DFT results

* corundum (Al2O3), Mo_i defect, net charge +2, spin quantum number 1, approx. S6 local symmetry: HSE06 spin population summed over all Al atoms 0.04 electrons, spin population summed over all Mo atoms 1.54 electrons, spin population summed over all O atoms 0.42 electrons
* α-cristobalite SiO2(101) slab terminated by 4.9 single Si–OH groups per nm² of surface, etch step (*O)HfF3 + HF(g) + H2O(g) → *OH + HfF4(g) + H2O(g) (HF breaking the last Hf-O back bond, with H2O as the proton's relay; once the site has reacted with 2 HF; Hf in place of the reacting Si atom; the site also has a dative bond to *OH), periodic slab with a lateral area of 1.63 nm²: HSE06-D3(BJ)//r2SCAN+rVV10 (remark: r2SCAN+rVV10 missed its lab check on barriers; a barrierless path may exist; a higher saddle may lie on the way; the reference surface relaxed to a lower form; the saddle covers only a later part of the step) E_act (adsorbed reactants → TS) 0.64 eV
* reaction HfH(NH2)CpCl* → HfH(NH2)(Cp)* + Cl* on Hf/N-terminated HfN(100): r2SCAN+rVV10//rev-vdW-DF2 (remark: this method puts whole depositions too far uphill) reaction energy with each species adsorbed separately 0.24 eV
* 2H-Se2W [P63/mmc], N_Se defect, total magnetic moment 1 μB for q = 0 and 0 μB for q = -1: HSE06 (remark: such barriers missed their lab check, and real ones can be far lower) ΔE_b for h⁺ capture (Marcus), initial charge state -1 0.82 eV
* 4H-SiC [P63mc], Sc on Si's site next to a vacancy of Si, on the quasi-cubic site of Si and the quasi-cubic site of Si, net spin 2 μB at charge -1 and 3 μB at charge -2, in a metastable form at charge -2: DD-r2SCAN (remark: the same atoms are lower as another defect; the spin is unsure; a lower electronic state was found; the pair isn't bound at some charges; such values missed their lab check) E_rel (q = -1, from the q = -2 geometry) 0.27 eV, E_rel (q = -2, from the q = -1 geometry) 1.97 eV
* interstitial F in amorphous In-Ga oxide (In:Ga = 2:1), at a site where it rests at charge -1 as a fluoride ion, with F bonded to Ga at 1.98 Å, In at 2.26 Å, Fermi level at the conduction band minimum, against ½F2: HSE06 (relaxed in HSE06) (remark: a learned potential made the glass; not checked against measurements; one site in one model) E_f (q = -1) -2.93 eV
* Mo [Im-3m], Ta_Mo-O_i pair, 108-site supercell, pair separation 1.94 Å, 3 common host neighbors, O coordinated by 4 Mo: RPBE on rescaled r2SCAN geometries (remark: not checked against measurements) binding energy of the complex (positive if association is favoured) 0.008 eV
* interstitial F in amorphous In-Ga oxide (In:Ga = 1:1), charge -1, as a fluoride ion, with F bonded to In at 2.22 Å, In at 2.38 Å, In at 2.44 Å: r2SCAN (remark: a learned potential made the glass; a lower form exists) highest harmonic vibrational frequency of the defect atoms (host fixed) 342 cm^-1, Bader effective charge of that F -0.81 e
* reaction Cu(hfac)(cod)* → Cu(cyclo[CH2CH2CHCHCH2CHCHCH])(hfac)* + H* on Al-terminated θ-CuAl2(001) precovered with 15.9 Al per nm², 1.83 nm² cell, cod: 1,5-cyclooctadiene, hfac: hexafluoroacetylacetonate: rev-vdW-DF2 carbon-hydrogen distance in the activated complex (bond being broken) 1.87 angstrom, magnitude of the TS imaginary frequency with the slab atoms held fixed 624 cm^-1, zero-point energy correction to the forward activation energy -0.22 eV
* cleavage of the Al–P bond by HF in water for the AlCl2(H2O)-PH2 cluster model of AlP, 3 extra explicit H2O, [etchant] = 1 M, incoming ligand coordinates to the metal first: ωB97M-V/SMD//B3LYP-D4 (remark: this method missed its lab check; the metal has fewer neighbors than in many solids, so may react far more easily than its film; the metal may hold too few waters; ωB97M-V's barriers on metals are below measured ones) ΔG‡ at 25 °C (maximum rise in G from the reactants or any prior minimum) 58.0 kJ/mol, log10 of the per-bond transition state theory rate in s⁻¹ at 25 °C in 1 M etchant 2.6
* hydroxylated (-111) surface of monoclinic HfO2 with 2.3 terminal OH/nm² and 2.3 bridging OH/nm², band of the Hf-F stretch of F bonded to Hf and Mo (the higher in wavenumber of 2 such; 2 modes per cell) at the reacting site before the step O-MoF5* + H2O → O-MoF4(OH)* + HF (earlier: MoF6 binds at O-H and loses F as HF), lateral cell size 1.3 nm²: rev-vdW-DF2 (remark: not checked against measurements; other bonds also changed, which the equation doesn't show; less sure, as it couples to atoms that were held) infrared band strength per cell for out-of-plane polarisation 46 km/mol
* amorphous indium gallium zinc oxide with an atomic ratio of In:Ga:Zn = 2:1:3, H atom (neighbours In at 1.79 Å (which has 5 O); nearest O at 2.84 and 2.88 Å) at an O vacancy holding one H (charge -1; as H on metal; the missing O was bonded to 3 In; nearest metals In at 2.1 Å, In at 2.6 Å, In at 2.6 Å, Ga at 2.6 Å and Ga at 3.1 Å): r2SCAN (remark: such values missed their lab check, which had only other elements; a learned potential made the glass; the structure isn't a minimum in HSE06; it may ionize in a larger cell; metals trap two of the electrons, and in HSE06 such forms are almost never as stable as charge +1) ²H QCC (C_Q) 0.051 MHz, η_Q 0.02
* otherwise uncovered AlN(10-10), reaction In(CH3)2* → InCH3* + CH3* (decomposition of an adsorbed fragment; the group's CH3 moves to a surface Al atom that is three or more bonds from its site, and its In atom bonds to a surface N atom that is two bonds from its site) at two bonded surface atoms (Al-H and N-In(CH3)2), periodic cell with a 1.23 nm² cross section: r2SCAN+rVV10 (remark: the saddle may be that of another motion; so low a frequency is only rough) saddle-point imaginary-mode frequency (lower bound) 44 cm^-1
* α-quartz GeO2 [P3121], F on O's site next to F on O's site, charge -1, spin 1/2, about C1 symmetry, nucleus: O with 2 Ge at 1.72 to 1.82 Å, 1.82 Å from the atom with the most spin, the lower in isotropic coupling's size of 2 such: r2SCAN on HSE06 geometries (remark: this charge is never the stable one; in a test radical the isotropic part was over 25% off the all-electron value) Fermi contact hyperfine coupling a_iso of ¹⁷O -84.8 MHz, anisotropic ¹⁷O hyperfine coupling constant b (A∥ = a + 2b) -8.66 MHz
* gaseous PMe2(NEtMe), name: (ethylmethylamino)dimethylphosphine: r2SCAN-D4//ωB97X-D3(BJ) (remark: not checked against measurements) first vertical ionization energy 7.81 eV, IE_ad 6.81 eV
* amorphous GaZnO_x (Ga/Zn = 1/5), Zn atom (with a share of the trapped electrons; neighbours O at 2.01 and 2.04 Å; H at 1.77 Å; nearest metal Ga at 2.41 Å; 1.25 Å from the defect) at an O vacancy with one H 2.3 Å away (charge -1; as H on metal; the missing O was bonded to 1 Ga and 3 Zn; the metals nearest to the vacant site are Zn at 1.3 Å, Ga at 1.5 Å, Zn at 2.0 Å, Zn at 2.4 Å and Zn at 3.5 Å): HSE06 on r2SCAN geometries (remark: such values missed their lab check; a learned potential made the glass; metals trap two of the electrons, and in HSE06 such forms are almost never as stable as charge +1) C_Q(⁶⁷Zn) -16.0 MHz, η_Q 0.42